DFT results

gas-phase reaction NiCp2 → NiCp + Cp / r2SCAN-D4//PBE0-D3(BJ) (remark: not checked against measurements) / reaction enthalpy at 298 K: 372.4 kJ/mol
OSG network (SiCOH) of composition Si₂₇C₁₈O₄₅H₅₄ with 1.5 silicon atoms per CH3 group, reaction Si-CH3 + HBr → Si-Br + CH4 of one molecule with one Si-CH3 bond, in the product state for a single 1.85 Å bond selected for its low transition-state energy, attacked Si coordinated by 3 O and 1 C, leaving C by 3 H and 1 Si at 110°, 111° and 112° to that bond / r2SCAN+rVV10 (remark: the glass is a bond-switching model) / Bader charge of the attacked Si: 3.15 e / Bader charge of the molecule's Br: -0.72 e
gas-phase reaction Zn(NEt2)2 + H2S → Zn(NEt2)(SH) + HNEt2 / ωB97M(2)//PBE0-D3(BJ) (remark: not checked against measurements; the reactants first form a complex; the barrier from the reactants' complex may be much higher) / activation enthalpy at 298 K (one step, from separated reactants): -2.4 kJ/mol
gas-phase reaction RhH(PF3)4 → RhH(PF3)3 + PF3 / ωB97M-V//PBE0-D3(BJ) (remark: not checked against measurements) / bond dissociation enthalpy at 298 K: 123.6 kJ/mol / Gibbs energy of reaction at 298 K and 1 bar: 63 kJ/mol / Gibbs energy of reaction at 500 K and 1 bar: 19 kJ/mol / Gibbs energy of reaction at 700 K and 1 bar: -24 kJ/mol
wurtzite AlN, Al-site Be, -1 charge state, 1 × 10²⁰ defects per cm³, excluding phonon scattering by free carriers / r2SCAN + T-matrix and Boltzmann transport (remark: this method missed its lab check on dopants that give free carriers; the defect's scattering is probably a little low) / mean phonon-defect scattering rate from the force-constant change alone (2 THz): 0.050 ns⁻¹ / mean phonon-defect scattering rate from the force-constant change alone (3 THz): 0.34 ns⁻¹ / mean phonon-defect scattering rate from the force-constant change alone (4 THz): 1.4 ns⁻¹ / mean phonon-defect scattering rate from the force-constant change alone (6 THz): 12 ns⁻¹ / mean phonon-defect scattering rate from the force-constant change alone (8 THz): 58 ns⁻¹ / mean phonon-defect scattering rate from the force-constant change alone (12 THz): 110 ns⁻¹
amorphous Ga₂O₃, O atom (bonded to 3 Ga; 3.05 Å from the defect) at interstitial H (charge +1; as a hydroxyl; nearest metals Ga at 2.5 Å, Ga at 2.6 Å, Ga at 2.6 Å, Ga at 3.2 Å and Ga at 3.3 Å) / HSE06 on r2SCAN geometries (remark: such values missed their lab check; a learned potential made the glass) / quadrupole coupling C_Q of ¹⁷O: 4.87 MHz
gas-phase dissociative ionization e⁻ + Si(O)MeF → SiMeF⁺ + O + 2 e⁻ / ωB97M-V//ωB97X-D3(BJ) (remark: not checked against measurements) / thermochemical threshold energy at 0 K: 14.92 eV
Si(111) with every top Si atom bearing a single H, etch step (*Si)3SiCl + Cl2(g) → (*Si)2SiCl2 + *SiCl (Cl2 breaking the Si-Si back bond), A = 1.15 nm² per surface cell / transition-state theory on HSE06-D3(BJ)//r2SCAN+rVV10 with a ωB97M-V cluster correction (remark: r2SCAN+rVV10 missed its lab check on barriers; a lower path may exist) / log10 of the rate of crossing the barrier in s⁻¹ (from the gas at 1 Torr, per free site, 25 °C): -19.5 / log10 of the rate of crossing the barrier in s⁻¹ (from the gas at 1 Torr, per free site, 250 °C): -10.1 / log10 of the rate of crossing the barrier in s⁻¹ (from the gas at 1 Torr, per free site, 600 °C): -4.9 / log10 of the rate constant of crossing the barrier in s⁻¹ (from the adsorbed state, 25 °C): -13.1 / log10 of the rate constant of crossing the barrier in s⁻¹ (from the adsorbed state, 250 °C): -2.3
single gas-phase pair of neutral Ne and Ti atoms, minimum-energy electronic state among those found / scalar-relativistic r2SCAN / energy of the next electron configuration found above the lowest (0.8 Å apart): 0.07 eV / energy of the next electron configuration found above the lowest (0.9 Å apart): 0.35 eV / energy of the next electron configuration found above the lowest (1 Å apart): 0.62 eV / energy of the next electron configuration found above the lowest (1.1 Å apart): 0.75 eV / energy of the next electron configuration found above the lowest (1.2 Å apart): 0.59 eV / energy of the next electron configuration found above the lowest (1.3 Å apart): 0.24 eV
hydroxylated monoclinic HfO₂(-111) with 2.3 terminal and 2.3 bridging OH/nm², reaction O-H* + SiMe3(OEt) → O-SiMe3* + EtOH (first ligand exchange), lateral cell area of 1.31 nm² / RPBE//r2SCAN+rVV10 (remark: r2SCAN+rVV10 missed its lab check on barriers; a higher saddle may lie on the way; other bonds change too) / activation barrier (from an intermediate): 0.56 eV / transition-state energy (relative to the separated reactants): 1.27 eV / reverse barrier (from an intermediate): 0.68 eV / overall barrier (largest rise from any state to a later one, desorption included): 1.38 eV
M-phase (P21/c) ZrO₂ (001) film with 4 layers of metal ions and vacuum on both sides, 27 Å² surface cell, 2 × (one O swapped for 2 F) on each of the top and bottom faces / r2SCAN+rVV10 (remark: not checked against measurements) / mean bond length in cation layer 1 (counted from the surface, mean of both faces): 2.096 Å / mean bond length in cation layer 2 (counted from the surface, mean of both faces): 2.148 Å
amorphous InGaO_x (In/Ga = 3/1), O atom (neighbours In at 2.09 Å (which has 5 O), In at 2.11 Å (6 O), In at 2.20 Å (6 O); 2.98 Å from the defect) at an O vacancy holding one H (charge -1; as H on metal; the missing O was bonded to 3 In and 1 Ga; nearest metals In at 2.1 Å, Ga at 2.2 Å, In at 2.5 Å, In at 2.7 Å and In at 3.7 Å) / LAK ΔSCF on r2SCAN geometries (remark: not checked against measurements; a learned potential made the glass; it may ionize in a larger cell; metals trap two of the electrons, and in HSE06 such forms are almost never as stable as charge +1; without the cell's charged background, about 0.2 eV higher per unit of positive charge) / core-level O 1s binding-energy shift (relative to its element's mean in the defect-free film): -0.90 eV
first transition state in the aqueous cleavage of the Si-H bond of Si(SiH3)(NH2)(OH)-H (a cluster model of silicon with nitrogen) by water, 3 further explicit waters, in pure water, associative path; at this point: Si-O forms and 2 H transfers / ωB97M-V/SMD//B3LYP-D4 / Si-H Wiberg bond order (bond to the leaving group): 0.86 / intrinsic atomic orbital charge on the central Si: 1.15 e / intrinsic atomic orbital charge on the leaving H: -0.20 e / Si-O Wiberg bond order (forming bond): 0.27
Zr (space group P6₃/mmc), (0001) I1 intrinsic stacking fault, 3% out-of-plane compression, with work against the resulting constant stress counted in the energy / PBEsol on r2SCAN geometries (remark: not checked against measurements) / fault energy: 164 mJ/m²
InGaZnO₄ (amorphous, low density, 4.75 g/cm³), 9 O atoms (those within 4 Å of the defect) at an O vacancy (charge +2; the missing O was bonded to 2 Ga and 1 Zn; nearest metals Ga at 2.5 Å, Ga at 2.9 Å, Zn at 3.0 Å, Ga at 3.6 Å and In at 3.8 Å) / r²SCAN (remark: not checked against measurements; a learned potential made the glass; without the cell's charged background, about 0.2 eV higher per unit of positive charge) / mean initial-state O 1s binding-energy shift (relative to the same atoms without the defect): 0.54 eV
the Σ9 (111)/(-1-15)[1-10] asymmetric tilt grain boundary in rock-salt MgO / HSE06 (remark: not checked against measurements) / grain boundary energy: 2.281 J/m²
a-Si₃N₄ surface bearing 4.3 NH₂ groups and 4.3 NH groups per nm², reaction N-H* + IiPr → N* and (IiPr·H)* (IiPr = 1,3-diisopropylimidazol-2-ylidene), in-plane cell area 2.33 nm², pressure of the gas 10 Pa / transition-state theory on r2SCAN+rVV10 (remark: this method missed its lab check on sticking probabilities; its edge-sharing tetrahedra may be unusually reactive; one patch of a glass that a learned potential made; the product can fall back, so it assumes a further step that takes 1 s; the slab has a lower form) / log10 of the net rate per site in s⁻¹, ignoring competing reactions (150 °C): -5.7 / log10 of the net rate per site in s⁻¹, ignoring competing reactions (250 °C): -7.3 / log10 of the net rate per site in s⁻¹, ignoring competing reactions (350 °C): -8.4 / log10 of the net rate per site in s⁻¹, ignoring competing reactions (450 °C): -9.1
amorphous mixed oxide of indium, gallium and zinc in the atomic proportions 1:3:2, In atom (neighbours O at 2.08, 2.13 and 2.13 Å; nearest metal Ga at 3.01 Å; 1.65 Å from the defect) with the most spin in its sphere at an O vacancy (charge +1; the missing O was bonded to 2 In, 1 Ga and 1 Zn; nearest metals In at 1.7 Å, Ga at 1.8 Å, Zn at 2.6 Å, In at 2.6 Å and Ga at 3.7 Å) / LAK on r2SCAN geometries (remark: not checked against measurements; a learned potential made the glass; the isotropic part lacks core polarization; this form is never the stable one in HSE06) / isotropic ¹¹⁵In hyperfine coupling: 2971 MHz / principal ¹¹⁵In hyperfine value (smallest in size): 2872 MHz / principal ¹¹⁵In hyperfine value (middle in size): 2878 MHz / principal ¹¹⁵In hyperfine value (largest in size): 3163 MHz
Al(CH₃)ClI* → AlClI* + CH₃* on Al-terminated Al₃Ta(110) / optB88-vdW//rev-vdW-DF2 (remark: the same calculation in rev-vdW-DF2 missed its lab check; the saddle has no imaginary mode on a rigid slab) / activation barrier from the adsorbed reactant: 0.79 eV / energy of the transition state relative to the gas-phase reactant: -1.30 eV
gas-phase dissociative electron attachment e⁻ + HfCl3(NEt2) → HfCl2(NEt2)⁻ + Cl / PBE0-D3(BJ)//ωB97X-D3(BJ) (remark: not checked against measurements) / thermochemical threshold energy at 0 K: 4.57 eV
PF₃ adsorbed on Ru(0001), lateral cell area: 1.02 nm² / harmonic free energies on RPBE//rev-vdW-DF2 (remark: rough, and ignores reactions) / equilibrium coverage (200 °C, under 10 Pa of PF3): 0.0 per nm² / equilibrium coverage (300 °C, under 10 Pa of PF3): 0.0 per nm² / equilibrium coverage (400 °C, under 10 Pa of PF3): 0.0 per nm²
clean Co(0001), ordered monolayer of the phosphonic acid C11H25O3P (R-PO(OH)2 → RPO3H* + ½ H2, R = undecyl), coverage 4.76 molecules nm⁻², 1 per surface cell / BEEF-vdW on rev-vdW-DF2 geometries (remark: this kind of calculation missed its lab check; such changes were mostly too negative) / change in work function on coating: -1.55 eV
an O vacancy in amorphous In-Ga-Zn oxide (In:Ga:Zn = 1:1:4), mean over sites / HISS (remark: a learned potential made the glass; leaves out levels buried in the valence band, so may be too shallow; some of its traps are shallow in r2SCAN, and may ionise in a larger cell) / filled Kohn-Sham defect level relative to the conduction band minimum (charge 0): -1.94 eV
Sb-doped Ge (Fd-3m, 6.8×10²⁰ cm⁻³, 1.56 at.% substitutional Sb), neutral dopants on a regular lattice, r2SCAN cell of the dopant-free crystal, SOC off, L valley used for the CBM / LAK on r2SCAN geometries (remark: not checked against measurements) / shift on doping of the lowest level into which the conduction band edge splits: -0.096 eV / spectral weight of the lowest level into which the conduction band edge splits: 24 % / shift on doping of the second-lowest level into which the conduction band edge splits: -0.047 eV / spectral weight of the second-lowest level into which the conduction band edge splits: 75 %
ring opening of SiH₂(SiH₂)₅ (an amorphous Si cluster model) by OH⁻ in aqueous solution at the Si-Si bond of SiH₂-SiH₂, associative attack at 1 molar etchant, with 3 more water molecules included explicitly / B3LYP-D4/C-PCM (remark: this method missed its lab check) / Gibbs energy rise at 25 °C (between the two points that set ωB97M-V's barrier): 77.2 kJ/mol
W(110) with 0.9 Cl per nm² on its terrace, etch step *WO2 + *Cl → WO2Cl(g) (the W is an adatom, and takes Cl from the terrace), 1.13 nm² cell / r2SCAN+rVV10 / W-Cl distance at the transition state (a bond that the reaction forms): 3.01 Å / W-Cl distance at the transition state (a bond that the reaction breaks, shortest of 3): 2.92 Å / W-Cl distance at the transition state (a bond that the reaction breaks, longest of 3): 4.90 Å / lower bound on the transition state's imaginary frequency: 123 cm-1
rutile TiO₂ supercell (8 formula units) containing 1 oxygen vacancy and 2 Y substituting for Ti, film orientation: (101), in-plane lattice: clamped to SnO₂, space group: P1, configuration: lowest in energy found, axes: ideal rutile cell / LDA (remark: not checked against measurements; undoped rutile TiO2 comes out much too soft; includes local shifts around the defects) / mean polar displacement of Ti along a: 0.077 Å / mean polar displacement of Ti along b: 0.077 Å / mean polar displacement of Ti along c: 0.002 Å / ionic polarization from formal charges: 9.3 μC/cm²
third transition state in the aqueous cleavage of the Si-O bond of Si(OH)F2-OH by F⁻, 3 further explicit waters, etchant at 1 mol/L, associative path; at this point: 2 H transfers / B3LYP-D4/C-PCM / Si-O distance (bond to the leaving group): 1.833 Å / magnitude of the imaginary frequency: 1254 cm-1
amorphous SiO₂ dried to 1.4 free OH per nm², with strained Si atoms exposed, reaction aniline → NHPh* + H* (by N-H scission, opening one of the surface's Si-O bonds), slab cell with a surface area of 1.45 nm² / r2SCAN+rVV10 (remark: one patch of a glass that a learned potential made; the slab has a lower form) / Bader charge of the reacting O atom at the transition state: -1.57 e / Bader charge of the reacting Si atom at the transition state: 3.29 e / Bader charge of the reacting N atom at the transition state: -1.44 e / Bader charge of the reacting H atom at the transition state: 0.56 e
gas-phase dissociative electron attachment e⁻ + SnH3(SMe) → SnH3 + SMe⁻ / r2SCAN-D4//ωB97X-D3(BJ) (remark: not checked against measurements) / thermochemical threshold energy at 0 K: 1.06 eV
gaseous SiH2(SMe), name: dihydrido(methanethiolato)silicon / ωB97M-V//ωB97X-D3(BJ) (remark: not checked against measurements) / vertical ionization energy: 7.73 eV / adiabatic ionization energy: 6.86 eV / vertical electron affinity: 0.97 eV / adiabatic electron affinity: 1.74 eV / anion vertical detachment energy: 2.42 eV
P42/nmc-phase ZrO₂ with 3.12% La and 3.12% Y cation substitution, compensated by vacancies on 1.56% of the O sites, fully relaxed, single Zr₃₀LaYO₆₃ SQS / r2SCAN+rVV10 (remark: not checked against measurements) / mean optical permittivity: 5.04